Calculated properties

Formula & Space group & Theory & Magnetic moment per atom [Bohr magnetons per atom] \\
\hline
chromium tantalum oxide (CrTaO4) & I41md, tetragonal & r²SCAN+U & 0.0 \\